Calculated properties

When LaFe2Ge2 [I4/mmm] is calculated with DFT (PBEsol), the shear modulus μ is 64 GPa and the elastic modulus is 164 GPa.

We ran r2SCAN meta-GGA on CaGaSn [P63/mmc] and found that its shear modulus μ is 33 GPa and its elastic modulus is 81 GPa.

When K2Y2B2P4O16(OH)2 [P-1] is calculated with r2SCAN meta-GGA, the shear modulus μ is 26 GPa and the elastic modulus is 65 GPa.

When Al6C3N2 [R-3m] is calculated with r2SCAN meta-GGA, the shear modulus μ is 120 GPa and the elastic modulus is 294 GPa.

When In5P3Te3 [Cm] is calculated with r²SCAN+rVV10, the shear modulus μ is 23 GPa and the elastic modulus is 59 GPa.

We ran r2SCAN meta-GGA on RbMgBO3 [P213] and found that its shear modulus μ is 27 GPa and its elastic modulus is 71 GPa.

When Hf7N8 [P-1] is calculated with r²SCAN+rVV10, the shear modulus μ is 172 GPa and the elastic modulus is 422 GPa.

When Sc3Rh2In3 [P-62m] is calculated with r2SCAN meta-GGA, the shear modulus μ is 40 GPa and the elastic modulus is 107 GPa.

When calcite-type FeBO3 [R-3c] is calculated with r²SCAN+U+rVV10, the shear modulus μ is 105 GPa and the elastic modulus is 269 GPa. Experimentally, it has a shear modulus of 115.1 GPa (trigonal, 298 K, Hill average from measured single-crystal stiffnesses, Brillouin scattering).

When Cu2HgIn2S5 [C2221] is calculated with r²SCAN+rVV10, the shear modulus μ is 23 GPa and the elastic modulus is 61 GPa.

We ran r²SCAN+rVV10 on LuIrBr [P-3m1] and found that its shear modulus μ is 18 GPa and its elastic modulus is 48 GPa.

When CdGa4Sb4Se [Cm] is calculated with r²SCAN+rVV10, the shear modulus μ is 30 GPa and the elastic modulus is 75 GPa.

When Tb2Ir2Hg [C2/c] is calculated with DFT (PBEsol), the shear modulus μ is 42 GPa and the elastic modulus is 113 GPa.

When Hf3SnN [Cmcm] is calculated with r2SCAN meta-GGA, the shear modulus μ is 59 GPa and the elastic modulus is 158 GPa.

We ran r²SCAN+rVV10 on GdSbI6 [C2] and found that its shear modulus μ is 7 GPa and its elastic modulus is 17 GPa.

When Li2Mn2C12O12·2H2O [P21/c] is calculated with r2SCAN meta-GGA, the shear modulus μ is 18 GPa and the elastic modulus is 47 GPa.